DFT results

formula & space group & system & method & average DOS within approximately ±0.2 eV of the Fermi level [states/eV per atom] \\
\hline
orthorhombic Cd$_{5}$Ga$_{3}$ & Pmmm & +3% biaxial strain parallel to (010) & vdW-DF-C09 & 0.347 \\
Co2PtSi6 & Immm & - & PBEsol & 0.278 \\